DFT results

When W(110) surface is calculated with r2SCAN+rVV10, the Ed − EF (outermost-layer W atoms) is 0.00 eV.